First-principles data

As2Se3 in the amorphous state, one Ar atom, at the bottleneck of one simulation cell, centered 1.73 Å from the nearest atom of the unperturbed glass, shortest guest–host contact Ar···As 3.21 Å
functional: r2SCAN+rVV10
remark: not checked against measurements; a learned potential made the glass; the top is approximate, as no saddle converged
zero-point vibrational energy correction to the permeation barrier height: 0.02 eV